Relaxed structures from a DFT study of these cases:
- (tert-butylimido)tris(dimethylamido)tantalum adsorbed on a full inhibitor layer of (dimethylamino)trimethylsilane (bound by SiMe3(NMe2) + H* → SiC3H9* + C2H7N; 2.8 per nm²) on amorphous SiO2 with 4.1 OH per nm²
- the reaction O-H* + Ta(NtBu)(NMe2)3 → O-Ta(NtBu)(NMe2)2* + HNMe2 (Ta(NtBu)(NMe2)3 = (tert-butylimido)tris(dimethylamido)tantalum) at a full inhibitor layer of (dimethylamino)trimethylsilane (bound by SiMe3(NMe2) + H* → SiC3H9* + C2H7N; 2.8 per nm²) on amorphous SiO2 with 4.1 OH per nm²
- the reaction O-H* + Ta(NtBu)(NMe2)3 → O-Ta(NHtBu)(NMe2)3* (Ta(NtBu)(NMe2)3 = (tert-butylimido)tris(dimethylamido)tantalum) at a full inhibitor layer of (dimethylamino)trimethylsilane (bound by SiMe3(NMe2) + H* → SiC3H9* + C2H7N; 2.8 per nm²) on amorphous SiO2 with 4.1 OH per nm²
- the reaction O-[C3H9Si]* + Ta(NtBu)(NMe2)3 → O-Ta(NtBu)(NMe2)2* + [C3H9Si]NMe2 (Ta(NtBu)(NMe2)3 = (tert-butylimido)tris(dimethylamido)tantalum) at a full inhibitor layer of (dimethylamino)trimethylsilane (bound by SiMe3(NMe2) + H* → SiC3H9* + C2H7N; 2.8 per nm²) on amorphous SiO2 with 4.1 OH per nm²
- (tert-butylimido)tris(dimethylamido)tantalum adsorbed on a full inhibitor layer of (dimethylamino)trimethylsilane (bound by SiMe3(NMe2) + H* → SiC3H9* + C2H7N; 2.8 per nm²), less one molecule per cell, on amorphous SiO2 with 4.1 OH per nm²
- the reaction O-H* + Ta(NtBu)(NMe2)3 → O-Ta(NtBu)(NMe2)2* + HNMe2 (Ta(NtBu)(NMe2)3 = (tert-butylimido)tris(dimethylamido)tantalum) at a full inhibitor layer of (dimethylamino)trimethylsilane (bound by SiMe3(NMe2) + H* → SiC3H9* + C2H7N; 2.8 per nm²), less one molecule per cell, on amorphous SiO2 with 4.1 OH per nm²
- the reaction O-H* + Ta(NtBu)(NMe2)3 → O-Ta(NHtBu)(NMe2)3* (Ta(NtBu)(NMe2)3 = (tert-butylimido)tris(dimethylamido)tantalum) at a full inhibitor layer of (dimethylamino)trimethylsilane (bound by SiMe3(NMe2) + H* → SiC3H9* + C2H7N; 2.8 per nm²), less one molecule per cell, on amorphous SiO2 with 4.1 OH per nm²
- the reaction O-[C3H9Si]* + Ta(NtBu)(NMe2)3 → O-Ta(NtBu)(NMe2)2* + [C3H9Si]NMe2 (Ta(NtBu)(NMe2)3 = (tert-butylimido)tris(dimethylamido)tantalum) at a full inhibitor layer of (dimethylamino)trimethylsilane (bound by SiMe3(NMe2) + H* → SiC3H9* + C2H7N; 2.8 per nm²), less one molecule per cell, on amorphous SiO2 with 4.1 OH per nm²

They can include metastable forms and reference structures, such as a clean host or a free molecule. Learned potentials proposed many of the starting structures, and made any amorphous part.

A slab (C22H71N4O60Si33Ta), relaxed in r2SCAN+rVV10 with the first 34 atoms held:
191
Lattice="12.0481 0 0 -0.1842 12.0409 0 0 0 32.5" pbc="T T F"
H 6.495 8.504 6
H 1.397 2.37 6.221
H 5.891 4.253 6.189
H 11.44 11.547 6.236
O 0.269 11.591 6.618
O 0.771 2.226 6.933
O 8.161 3.645 7.092
H 10.633 4.226 7.212
Si 6.606 3.958 7.436
Si 6.571 8.685 7.449
Si 0.771 0.764 7.654
O 7.192 10.182 7.744
H 2.94 4.14 7.884
Si 9.444 3.98 8.027
O 5.941 2.668 8.148
O 7.549 7.546 8.092
O 5.076 8.57 8.086
O 2.237 0.405 8.21
O 6.488 5.182 8.481
O 9.145 0.083 8.704
O 11.695 0.874 8.784
O 9.067 5.368 8.81
O 3.884 10.753 8.875
O 9.703 2.679 8.951
Si 7.654 6.183 8.968
Si 7.948 10.878 9.001
Si 3.326 0.06 9.347
Si 10.2 1.178 9.301
Si 4.285 9.267 9.312
O 8.806 9.659 9.647
O 2.968 8.441 9.835
O 6.863 11.426 10.101
O 5.329 9.28 10.562
O 2.308 11.819 10.685
Si 3.002 4.315 9.331
O 2.945 5.906 9.505
O 4.462 1.176 9.666
Si 5.351 2.531 9.657
O 4.381 3.773 9.976
O 1.81 3.577 10.143
O 7.351 6.435 10.533
Si 2.801 7.036 10.626
O 6.544 2.662 10.756
O 10.363 1.127 10.908
Si 9.241 9.52 11.2
O 1.386 6.757 11.403
O 10.715 10.1 11.426
O 11.794 3.298 11.597
O 4.12 7.043 11.598
O 9.071 3.215 11.706
Si 1.368 3.331 11.684
O 9.074 7.999 11.685
Si 7.129 11.498 11.714
Si 10.484 2.408 11.909
Si 7.629 2.495 11.941
Si 7.753 7.092 11.943
Si 4.994 8.39 11.911
O 7.914 0.908 12.049
Si 2.04 0.324 12.131
O 8.221 10.39 12.089
O 2.057 1.953 12.225
O 0.329 11.941 12.363
O 6.448 7.947 12.486
O 1.846 4.565 12.652
Si 11.416 10.714 12.749
O 5.928 11.242 12.77
Si 1.251 6.073 12.91
O 4.053 9.257 12.892
O 8.164 6.041 13.091
O 2.791 11.637 13.237
O 0.277 9.487 13.27
O 10.685 1.922 13.425
O 7.129 2.928 13.424
O 1.949 7.291 13.744
O -0.064 5.814 13.846
O 10.309 11.348 13.767
Si 3.396 10.299 13.942
Si 1.11 8.577 14.324
H 7.274 8.435 14.357
Si 5.946 11.374 14.413
Si 10.204 0.771 14.45
H 4.345 3.048 14.673
Si 8.372 6.482 14.659
O 6.083 0.906 14.754
O 8.665 1.155 14.801
Si 7.28 1.987 14.752
O 8.017 8.047 14.827
O 2.289 9.547 14.845
H 4.817 4.737 14.921
O 4.555 10.761 14.957
O 7.172 10.624 15.108
O 9.884 6.338 15.186
H 1.382 2.409 15.35
Si 11.487 6.459 15.309
O -0.031 8.013 15.307
C 4.433 3.843 15.419
H 9.864 9.681 15.473
H 7.44 4.645 15.593
O 7.378 5.613 15.581
H 3.501 7.31 15.742
H 1.69 11.725 15.69
O 11.003 0.829 15.82
H 3.426 4.056 15.776
O 7.034 2.92 16.047
H 2.473 5.921 16.097
C 1.156 2.5 16.419
H 9.526 4.331 16.451
C 9.555 9.75 16.513
H 0.679 3.47 16.562
C 3.055 6.724 16.555
Si 7.789 10.32 16.643
O -0.054 5.857 16.714
H 0.77 10.631 16.727
C 1.214 11.626 16.666
Si 5.563 3.303 16.792
Si 0.197 0.97 16.882
H 2.116 2.496 16.937
H 9.678 8.756 16.945
H 4.663 0.983 17.035
H 6.505 8.195 16.956
H 10.235 10.434 17.022
H 3.885 6.27 17.113
H 3.477 9.206 17.075
H 10.85 3.457 17.167
H 8.693 0.573 17.305
H 9.202 2.844 17.345
C 9.815 3.744 17.321
N 2.226 7.552 17.409
H 2.013 11.679 17.412
C 6.642 9.132 17.498
H 6.966 0.342 17.614
H 5.663 9.599 17.628
C 7.757 11.899 17.641
C 4.853 1.834 17.693
H 8.351 6.529 17.682
H 7.104 4.8 17.929
H 5.552 5.575 17.85
C 3.014 8.66 17.905
H 2.408 4.361 17.96
C 6.038 4.616 18.029
H 3.899 2.129 18.14
H 5.495 1.511 18.515
Ta 0.802 6.607 18.458
H 9.77 7.173 18.507
H 7.028 8.893 18.493
H 2.39 9.345 18.465
C 11.447 0.849 18.558
C 8.941 6.467 18.596
H 3.827 8.31 18.564
H 10.842 11.886 18.647
H 10.631 1.557 18.689
H 7.975 11.652 18.686
H 0.212 3.313 18.93
Si 9.608 4.748 18.875
C 2.749 4.498 18.991
H 3.83 4.641 18.967
H 5.846 4.308 19.057
H 10.286 9.61 19.09
H 0.695 10.541 19.056
H 0.111 0.974 19.374
H 8.308 6.8 19.422
H 2.555 3.55 19.52
N 0.288 7.934 19.537
H 7.829 3.16 19.559
N 2.085 5.617 19.619
N 11.211 5.002 19.651
C 11.907 3.725 19.872
C 8.563 3.764 20.096
C 10.458 9.396 20.144
C 0.757 10.254 20.104
H 1.798 10.036 20.349
H 11.259 2.987 20.356
H 9.799 8.576 20.433
C -0.121 9.03 20.386
H 0.716 3.893 20.521
H 9.168 3.069 20.683
H 10.182 10.276 20.731
H 0.429 11.097 20.716
H 8.02 4.402 20.797
C 2.619 5.872 20.934
H 3.705 6.041 20.896
H 10.392 6.495 20.905
C 10.988 5.589 20.988
H 11.948 5.848 21.433
H 2.15 6.75 21.37
H 2.456 5.014 21.61
H 10.475 4.88 21.651
C 0.064 8.689 21.875
H 1.103 8.43 22.083
H 11.475 7.867 22.192
H 11.858 9.563 22.48

A slab (C17H56N3O60Si32Ta), relaxed in r2SCAN+rVV10 with the first 34 atoms held:
169
Lattice="12.0481 0 0 -0.1842 12.0409 0 0 0 32.5" pbc="T T F"
H 6.495 8.504 6
H 1.397 2.37 6.221
H 5.891 4.253 6.189
H 11.44 11.547 6.236
O 0.269 11.591 6.618
O 0.771 2.226 6.933
O 8.161 3.645 7.092
H 10.633 4.226 7.212
Si 6.606 3.958 7.436
Si 6.571 8.685 7.449
Si 0.771 0.764 7.654
O 7.192 10.182 7.744
H 2.94 4.14 7.884
Si 9.444 3.98 8.027
O 5.941 2.668 8.148
O 7.549 7.546 8.092
O 5.076 8.57 8.086
O 2.237 0.405 8.21
O 6.488 5.182 8.481
O 9.145 0.083 8.704
O 11.695 0.874 8.784
O 9.067 5.368 8.81
O 3.884 10.753 8.875
O 9.703 2.679 8.951
Si 7.654 6.183 8.968
Si 7.948 10.878 9.001
Si 3.326 0.06 9.347
Si 10.2 1.178 9.301
Si 4.285 9.267 9.312
O 8.806 9.659 9.647
O 2.968 8.441 9.835
O 6.863 11.426 10.101
O 5.329 9.28 10.562
O 2.308 11.819 10.685
Si 3.011 4.3 9.329
O 2.989 5.894 9.48
O 4.468 1.168 9.663
Si 5.359 2.521 9.66
O 4.383 3.755 9.985
O 1.807 3.576 10.139
O 7.33 6.435 10.531
Si 2.843 7.027 10.592
O 6.543 2.644 10.77
O 10.348 1.108 10.908
Si 9.225 9.493 11.201
O 1.414 6.786 11.332
O 10.706 10.053 11.427
O 11.78 3.27 11.589
O 4.139 7.037 11.585
O 9.062 3.191 11.723
Si 1.352 3.314 11.675
O 9.048 7.975 11.692
Si 7.116 11.477 11.716
Si 10.472 2.382 11.917
Si 4.982 8.4 11.92
Si 7.621 2.474 11.965
Si 7.718 7.08 11.952
Si 2.014 0.303 12.132
O 7.895 0.884 12.08
O 8.208 10.369 12.088
O 2.029 1.933 12.222
O 0.308 11.894 12.345
O 6.434 7.961 12.501
O 1.819 4.568 12.626
Si 11.394 10.675 12.75
Si 1.228 6.087 12.798
O 5.903 11.202 12.757
O 3.998 9.233 12.899
O 8.087 6.012 13.098
O 2.741 11.604 13.25
O 0.233 9.439 13.299
O 10.676 1.891 13.433
O 7.137 2.909 13.453
O 11.814 5.926 13.484
O 1.915 7.224 13.757
O 10.278 11.315 13.751
Si 3.341 10.271 13.961
Si 1.068 8.516 14.334
H 7.403 8.485 14.395
Si 5.917 11.337 14.4
Si 10.206 0.729 14.458
O 6.093 0.869 14.738
H 4.293 3.262 14.705
Si 8.34 6.424 14.668
O 8.677 1.138 14.844
Si 7.282 1.96 14.778
O 8.114 8.013 14.837
O 2.226 9.518 14.883
Si 11.449 6.326 15.046
O 4.517 10.742 14.953
H 4.915 4.87 15.101
O 9.859 6.16 15.145
O 7.133 10.564 15.096
H 0.956 3.039 15.273
O -0.06 7.871 15.301
C 4.455 3.974 15.52
O 7.335 5.616 15.629
H 9.862 9.898 15.577
H 7.431 4.656 15.726
O 11.073 0.719 15.795
H 1.897 1.64 15.822
H 3.464 4.233 15.898
C 1.217 2.435 16.144
O 7.018 2.877 16.082
O 0.13 5.444 16.175
H 10.213 3.629 16.613
H 3.241 8.022 16.627
C 9.492 9.804 16.596
Si 7.692 10.272 16.661
H 4.728 0.846 16.815
H 1.754 3.08 16.84
Si 5.534 3.213 16.834
H 2.984 6.291 16.772
Si 11.753 1.705 16.937
H 6.523 8.072 16.923
H 9.674 8.773 16.891
H 10.09 10.461 17.231
H 8.455 0.554 17.327
C 3.034 7.223 17.348
C 10.468 2.959 17.439
C 6.512 9.043 17.42
H 5.497 9.449 17.364
C 4.713 1.682 17.514
H 6.76 0.22 17.703
H 3.663 1.919 17.698
H 8.78 7.185 17.75
C 7.575 11.832 17.677
H 9.552 2.461 17.767
H 1.847 9.562 17.815
H 6.197 5.361 17.881
H 3.89 7.151 18.032
H 0.555 11.775 17.987
Ta 0.513 5.979 18.054
N 1.784 7.476 18.056
C 5.995 4.349 18.231
H 3.095 4.601 18.242
H 10.817 3.583 18.267
H 8.784 5.523 18.331
C 0.171 0.593 18.356
H 5.147 1.362 18.462
H 6.749 8.887 18.475
C 8.738 6.567 18.645
C 1.726 8.813 18.609
H 6.909 3.974 18.702
H 7.853 11.579 18.707
H 11.339 0.212 18.879
N 11.137 6.541 18.941
H 5.227 4.388 19.003
H 0.794 1.116 19.085
H 7.779 6.738 19.139
H 0.767 8.971 19.099
H 10.1 8.981 19.103
H 2.821 3.152 19.21
C 2.642 4.234 19.166
N 1.226 4.53 19.22
H 2.529 8.975 19.34
C 9.899 6.875 19.591
H 3.183 4.694 20.006
C 9.916 8.359 19.979
C 0.638 3.968 20.42
H 11.617 4.151 20.446
H 8.961 8.65 20.422
H 0.808 2.884 20.465
H 9.642 4.973 20.61
H 10.706 8.546 20.709
C 9.736 6.031 20.862
H 1.084 4.405 21.325
H 8.833 6.332 21.399
H 10.595 6.161 21.523

A slab (C19H63N4O60Si32Ta), relaxed in r2SCAN+rVV10 with the first 34 atoms held:
179
Lattice="12.0481 0 0 -0.1842 12.0409 0 0 0 32.5" pbc="T T F"
H 6.495 8.504 6
H 1.397 2.37 6.221
H 5.891 4.253 6.189
H 11.44 11.547 6.236
O 0.269 11.591 6.618
O 0.771 2.226 6.933
O 8.161 3.645 7.092
H 10.633 4.226 7.212
Si 6.606 3.958 7.436
Si 6.571 8.685 7.449
Si 0.771 0.764 7.654
O 7.192 10.182 7.744
H 2.94 4.14 7.884
Si 9.444 3.98 8.027
O 5.941 2.668 8.148
O 7.549 7.546 8.092
O 5.076 8.57 8.086
O 2.237 0.405 8.21
O 6.488 5.182 8.481
O 9.145 0.083 8.704
O 11.695 0.874 8.784
O 9.067 5.368 8.81
O 3.884 10.753 8.875
O 9.703 2.679 8.951
Si 7.654 6.183 8.968
Si 7.948 10.878 9.001
Si 3.326 0.06 9.347
Si 10.2 1.178 9.301
Si 4.285 9.267 9.312
O 8.806 9.659 9.647
O 2.968 8.441 9.835
O 6.863 11.426 10.101
O 5.329 9.28 10.562
O 2.308 11.819 10.685
Si 3.013 4.303 9.326
O 3.04 5.898 9.45
O 4.47 1.161 9.661
Si 5.354 2.516 9.655
O 4.373 3.741 9.991
O 1.796 3.615 10.146
O 7.292 6.451 10.517
Si 2.859 7.019 10.567
O 6.541 2.638 10.756
O 10.335 1.101 10.908
Si 9.209 9.479 11.213
O 1.411 6.774 11.254
O 11.735 3.278 11.544
O 10.688 10.016 11.508
O 4.138 7.035 11.582
O 9.036 3.191 11.742
Si 1.302 3.325 11.664
O 9.006 7.962 11.707
Si 7.112 11.478 11.72
Si 10.447 2.381 11.911
Si 7.67 7.077 11.945
Si 4.972 8.403 11.917
Si 7.597 2.466 11.964
Si 1.994 0.293 12.13
O 7.898 0.883 12.072
O 8.199 10.368 12.092
O 1.968 1.929 12.199
O 0.309 11.834 12.372
O 6.41 7.963 12.53
O 1.709 4.582 12.64
Si 1.175 6.128 12.729
Si 11.373 10.649 12.831
O 5.912 11.221 12.781
O 3.991 9.256 12.872
O 7.978 5.952 13.054
O 11.716 6.138 13.323
O 2.738 11.62 13.257
O 10.688 1.896 13.421
O 7.06 2.883 13.436
O 0.171 9.405 13.432
O 1.936 7.219 13.68
O 10.295 11.339 13.844
Si 3.355 10.283 13.951
Si 1.127 8.479 14.36
Si 5.927 11.331 14.427
Si 10.202 0.784 14.491
Si 8.341 6.159 14.629
H 4.226 3.532 14.67
O 9.705 7.032 14.721
O 6.075 0.859 14.803
O 8.656 1.17 14.824
Si 7.246 1.963 14.775
H 5.165 5.024 14.813
H 1.871 1.849 14.863
Si 11.235 6.534 14.852
H 6.641 7.577 14.857
O 2.277 9.489 14.873
O 4.521 10.735 14.955
O 7.13 10.553 15.142
H 0.817 3.213 15.279
C 4.579 4.291 15.373
O 8.711 4.789 15.396
O 7.109 6.909 15.37
O 0.13 7.749 15.412
C 1.396 2.383 15.69
H 8.03 4.163 15.723
H 3.699 4.805 15.769
O 11.01 0.897 15.858
H 10.556 4.758 15.892
O 11.379 5.272 15.852
O 7.006 2.928 16.056
H 9.394 8.74 16.173
H 10.011 10.388 16.227
H 1.351 11.219 16.244
H 2.195 2.815 16.296
Si 0.323 1.274 16.725
Si 5.586 3.549 16.749
C 9.334 9.683 16.713
Si 7.611 10.357 16.746
H 4.393 1.372 16.934
H 1.631 6.361 17.041
C 0.998 11.724 17.145
H 6.337 8.248 17.184
H 8.586 0.616 17.344
H 6.832 0.474 17.536
H 6.684 5.642 17.484
H 2.242 8.676 17.522
H 5.352 9.692 17.464
C 4.669 2.181 17.615
C 6.352 9.264 17.58
H 9.708 9.517 17.726
H 0.338 11.029 17.672
C 7.597 11.989 17.652
H 1.872 11.901 17.778
H 3.749 2.584 18.048
H 11.299 3.1 17.962
C 6.16 4.819 17.971
C 1.577 6.15 18.116
H 8.509 7.15 18.124
C 11.795 2.17 18.247
H 9.779 4.95 18.21
H 0.791 5.399 18.242
H 5.255 1.762 18.435
H 2.535 5.699 18.422
H 5.306 5.245 18.505
C 2.263 8.395 18.585
H 6.829 4.376 18.714
H 6.561 9.201 18.652
H 7.725 11.783 18.719
H 11.089 1.571 18.827
H 3.285 8.058 18.814
H 0.586 2.425 18.901
N 1.296 7.354 18.875
C 10.04 5.221 19.244
C 8.819 7.271 19.173
H 2.052 9.284 19.178
H 10.413 11.137 19.289
N 10.102 6.657 19.421
H 8.861 8.335 19.397
H 11 4.748 19.476
H 8.033 6.817 19.796
H 9.29 4.767 19.909
H 0.785 11.326 20.003
Ta 11.806 7.404 20.145
C 10.129 11.067 20.341
H 9.211 10.478 20.41
H 1.303 4.935 20.578
N 11.487 9.083 20.645
H 10.105 0.033 20.713
C 0.476 11.242 21.045
C 11.246 10.402 21.155
H 0.499 0.207 21.441
C 1.004 5.101 21.617
H 1.284 10.77 21.608
N 0.234 6.32 21.755
H 0.433 4.221 21.947
H 1.925 5.14 22.216
C 10.819 10.314 22.625
H 9.92 9.701 22.719
H 10.608 11.307 23.03
C 11.924 6.573 23.133
H 11.326 7.479 23.21
H 11.612 9.859 23.22
H 11.339 5.74 23.55
H 0.768 6.693 23.765

A slab (C19H63N4O60Si32Ta), relaxed in r2SCAN+rVV10 with the first 34 atoms held:
179
Lattice="12.0481 0 0 -0.1842 12.0409 0 0 0 32.5" pbc="T T F"
H 6.495 8.504 6
H 1.397 2.37 6.221
H 5.891 4.253 6.189
H 11.44 11.547 6.236
O 0.269 11.591 6.618
O 0.771 2.226 6.933
O 8.161 3.645 7.092
H 10.633 4.226 7.212
Si 6.606 3.958 7.436
Si 6.571 8.685 7.449
Si 0.771 0.764 7.654
O 7.192 10.182 7.744
H 2.94 4.14 7.884
Si 9.444 3.98 8.027
O 5.941 2.668 8.148
O 7.549 7.546 8.092
O 5.076 8.57 8.086
O 2.237 0.405 8.21
O 6.488 5.182 8.481
O 9.145 0.083 8.704
O 11.695 0.874 8.784
O 9.067 5.368 8.81
O 3.884 10.753 8.875
O 9.703 2.679 8.951
Si 7.654 6.183 8.968
Si 7.948 10.878 9.001
Si 3.326 0.06 9.347
Si 10.2 1.178 9.301
Si 4.285 9.267 9.312
O 8.806 9.659 9.647
O 2.968 8.441 9.835
O 6.863 11.426 10.101
O 5.329 9.28 10.562
O 2.308 11.819 10.685
Si 3.014 4.303 9.326
O 3.041 5.899 9.449
O 4.47 1.161 9.661
Si 5.355 2.516 9.656
O 4.374 3.741 9.99
O 1.797 3.615 10.147
O 7.291 6.451 10.517
Si 2.859 7.018 10.567
O 6.54 2.638 10.758
O 10.334 1.101 10.908
Si 9.209 9.479 11.213
O 1.411 6.772 11.254
O 11.735 3.277 11.544
O 10.689 10.013 11.505
O 4.138 7.035 11.581
O 9.037 3.191 11.742
Si 1.303 3.325 11.665
O 9.006 7.961 11.706
Si 7.113 11.478 11.72
Si 10.448 2.38 11.911
Si 7.67 7.077 11.945
Si 4.972 8.403 11.917
Si 7.597 2.466 11.965
Si 1.995 0.293 12.13
O 7.898 0.883 12.071
O 8.2 10.368 12.091
O 1.969 1.929 12.199
O 0.309 11.835 12.369
O 6.41 7.963 12.53
O 1.709 4.581 12.64
Si 1.176 6.127 12.73
Si 11.375 10.647 12.827
O 5.914 11.222 12.784
O 3.992 9.257 12.871
O 7.977 5.951 13.052
O 11.716 6.139 13.321
O 2.738 11.62 13.257
O 10.689 1.893 13.421
O 7.061 2.881 13.438
O 0.177 9.406 13.426
O 1.937 7.218 13.68
O 10.295 11.334 13.84
Si 3.356 10.283 13.952
Si 1.128 8.479 14.359
Si 5.928 11.33 14.43
Si 10.204 0.779 14.489
Si 8.341 6.159 14.628
H 4.219 3.505 14.705
O 9.705 7.033 14.716
O 6.077 0.858 14.808
O 8.658 1.165 14.822
Si 7.249 1.96 14.777
H 5.156 5.001 14.823
H 6.636 7.569 14.85
H 1.828 1.892 14.877
Si 11.235 6.537 14.851
O 2.277 9.489 14.873
O 4.521 10.736 14.955
O 7.131 10.551 15.145
H 0.824 3.266 15.378
C 4.577 4.272 15.396
O 8.714 4.79 15.395
O 7.109 6.909 15.368
O 0.126 7.755 15.408
C 1.387 2.401 15.738
H 8.033 4.163 15.723
H 3.7 4.788 15.796
O 11.014 0.887 15.854
H 10.557 4.764 15.898
O 11.38 5.279 15.854
O 7.016 2.925 16.06
H 9.996 10.306 16.164
H 1.373 11.242 16.227
H 2.212 2.779 16.345
H 9.359 8.668 16.252
Si 0.312 1.266 16.743
C 9.323 9.649 16.719
Si 7.61 10.349 16.749
Si 5.602 3.545 16.767
H 4.417 1.367 16.971
H 1.72 6.427 16.989
C 1.004 11.719 17.137
H 6.286 8.269 17.168
H 8.635 0.588 17.348
H 6.878 0.489 17.537
H 6.677 5.66 17.478
H 2.319 8.723 17.523
H 5.347 9.732 17.501
C 4.701 2.176 17.648
C 6.337 9.275 17.586
H 0.347 11.002 17.639
H 9.719 9.553 17.733
C 7.629 11.981 17.654
H 1.87 11.89 17.784
H 11.181 3.012 17.998
C 6.185 4.823 17.977
H 3.786 2.577 18.095
H 0.838 5.446 18.142
C 1.636 6.189 18.057
H 9.759 5.016 18.17
H 8.498 7.204 18.204
C 11.746 2.119 18.275
H 2.582 5.717 18.371
H 5.3 1.758 18.459
H 5.338 5.227 18.538
C 2.328 8.419 18.58
H 6.885 4.39 18.697
H 6.567 9.182 18.651
H 7.751 11.771 18.722
N 1.354 7.378 18.84
H 3.348 8.072 18.809
H 11.088 1.471 18.858
H 0.523 2.429 18.922
C 10.083 5.258 19.194
C 8.861 7.307 19.237
H 2.118 9.296 19.19
H 11.056 4.782 19.35
N 10.154 6.687 19.408
H 10.366 11.071 19.395
H 8.917 8.367 19.477
H 9.377 4.779 19.89
H 8.107 6.843 19.892
H 0.779 11.338 19.949
Ta 11.876 7.399 20.13
H 1.229 4.861 20.44
C 10.159 11.019 20.466
H 9.254 10.426 20.615
N 11.576 9.063 20.683
H 9.971 12.032 20.833
C 0.544 11.245 21.01
C 11.341 10.38 21.205
H 0.574 0.207 21.419
C 1.039 5.039 21.503
H 1.399 10.79 21.514
N 0.326 6.284 21.71
H 0.473 4.179 21.889
H 2.016 5.047 22.008
C 11.016 10.287 22.701
H 10.15 9.641 22.858
C 0.096 6.539 23.115
H 10.797 11.274 23.115
H 11.595 7.469 23.246
H 11.865 9.867 23.244
H 11.562 5.726 23.575
H 1.043 6.614 23.67

A slab (C19H63N4O60Si32Ta), relaxed in r2SCAN+rVV10 with the first 34 atoms held:
179
Lattice="12.0481 0 0 -0.1842 12.0409 0 0 0 32.5" pbc="T T F"
H 6.495 8.504 6
H 1.397 2.37 6.221
H 5.891 4.253 6.189
H 11.44 11.547 6.236
O 0.269 11.591 6.618
O 0.771 2.226 6.933
O 8.161 3.645 7.092
H 10.633 4.226 7.212
Si 6.606 3.958 7.436
Si 6.571 8.685 7.449
Si 0.771 0.764 7.654
O 7.192 10.182 7.744
H 2.94 4.14 7.884
Si 9.444 3.98 8.027
O 5.941 2.668 8.148
O 7.549 7.546 8.092
O 5.076 8.57 8.086
O 2.237 0.405 8.21
O 6.488 5.182 8.481
O 9.145 0.083 8.704
O 11.695 0.874 8.784
O 9.067 5.368 8.81
O 3.884 10.753 8.875
O 9.703 2.679 8.951
Si 7.654 6.183 8.968
Si 7.948 10.878 9.001
Si 3.326 0.06 9.347
Si 10.2 1.178 9.301
Si 4.285 9.267 9.312
O 8.806 9.659 9.647
O 2.968 8.441 9.835
O 6.863 11.426 10.101
O 5.329 9.28 10.562
O 2.308 11.819 10.685
Si 3.019 4.301 9.325
O 3.07 5.898 9.435
O 4.474 1.157 9.66
Si 5.357 2.512 9.656
O 4.373 3.732 9.996
O 1.794 3.626 10.145
O 7.29 6.453 10.516
Si 2.873 7.013 10.555
O 6.543 2.633 10.758
O 10.333 1.099 10.908
O 1.419 6.761 11.222
Si 9.205 9.478 11.214
O 11.732 3.274 11.545
O 10.682 10.019 11.512
O 4.142 7.034 11.581
Si 1.3 3.325 11.661
O 9.004 7.96 11.708
Si 7.108 11.476 11.721
O 9.035 3.186 11.751
Si 10.446 2.374 11.916
Si 7.667 7.077 11.945
Si 4.972 8.404 11.918
Si 7.595 2.46 11.97
Si 1.989 0.291 12.128
O 7.899 0.878 12.074
O 8.191 10.362 12.093
O 1.965 1.927 12.192
O 0.305 11.828 12.376
O 6.409 7.963 12.532
O 1.704 4.582 12.637
Si 1.176 6.131 12.7
Si 11.367 10.645 12.839
O 5.908 11.222 12.784
O 3.989 9.256 12.873
O 7.971 5.945 13.048
O 11.705 6.169 13.256
O 2.731 11.618 13.257
O 10.687 1.884 13.425
O 7.051 2.873 13.44
O 0.158 9.396 13.438
O 1.937 7.219 13.654
O 10.294 11.329 13.862
Si 3.346 10.28 13.951
Si 1.123 8.466 14.352
Si 5.919 11.325 14.43
Si 10.2 0.777 14.502
Si 8.346 6.129 14.622
H 4.23 3.53 14.675
O 9.709 7.004 14.716
O 6.071 0.851 14.813
O 8.651 1.162 14.828
Si 7.241 1.956 14.783
H 5.183 5.014 14.8
Si 11.242 6.509 14.802
H 1.86 1.804 14.876
H 6.648 7.541 14.893
O 2.265 9.484 14.87
O 4.509 10.736 14.955
O 7.116 10.535 15.148
H 0.822 3.202 15.213
C 4.59 4.294 15.369
O 8.728 4.745 15.36
O 7.125 6.869 15.392
O 0.135 7.709 15.396
C 1.387 2.387 15.67
H 8.045 4.14 15.722
O 11.421 5.198 15.732
H 10.597 4.688 15.791
H 3.714 4.821 15.758
O 11.005 0.899 15.871
O 7.006 2.921 16.066
H 2.189 2.84 16.257
H 9.271 8.636 16.261
H 9.957 10.249 16.433
H 1.36 11.271 16.371
Si 0.298 1.333 16.743
Si 5.587 3.553 16.753
C 9.21 9.559 16.835
Si 7.522 10.316 16.771
H 4.365 1.39 16.941
H 6.193 8.242 17.205
C 0.981 11.81 17.243
H 8.571 0.547 17.348
H 2.039 8.388 17.304
H 5.198 9.7 17.324
H 1.462 5.922 17.358
H 6.728 5.621 17.517
C 6.182 9.278 17.547
H 6.815 0.469 17.551
C 4.656 2.195 17.619
H 9.254 6.523 17.581
C 7.56 11.951 17.667
H 0.315 11.131 17.783
H 11.283 3.229 17.931
H 9.492 9.334 17.868
H 1.837 12.023 17.889
C 6.158 4.816 17.985
H 10.781 5.763 18.022
H 3.744 2.612 18.057
C 11.742 2.282 18.226
H 5.239 1.768 18.438
C 9.801 6.048 18.41
C 2.026 8.359 18.401
H 5.296 5.272 18.481
C 1.522 6.018 18.451
H 6.296 9.271 18.634
H 9.255 5.129 18.677
H 3.057 8.165 18.734
H 7.69 11.75 18.735
H 11.004 1.706 18.79
H 6.778 4.355 18.757
H 2.552 5.789 18.763
H 1.725 9.339 18.767
H 0.522 2.511 18.903
H 0.875 5.241 18.874
N 1.121 7.342 18.891
H 8.049 7.852 19.206
N 9.926 6.95 19.533
H 10.63 11.145 19.486
C 8.634 7.388 20.014
H 1.002 11.332 20.219
Ta 11.721 7.46 20.252
H 8.042 6.543 20.394
C 10.339 11.113 20.538
H 11.452 4.609 20.624
H 9.413 10.539 20.616
H 8.748 8.113 20.821
H 10.33 0.093 20.88
N 11.671 9.122 20.885
C 0.685 11.27 21.262
C 11.442 10.45 21.374
H 0.721 0.244 21.641
C 11.893 4.822 21.604
H 0.775 4.24 21.685
N 0.081 6.242 21.779
H 1.483 10.795 21.835
H 11.193 4.436 22.36
C 11 10.384 22.841
H 10.092 9.785 22.933
C 0.603 6.545 23.092
H 0.774 7.616 23.189
H 10.802 11.385 23.234
H 1.556 6.026 23.274
H 11.778 9.921 23.45
H -0.094 6.231 23.883
